Calculated properties

r2SCANh run on tetragonal Ba3In2O5Cl2 in I4/mmm finished: computed band gap = 2.96 eV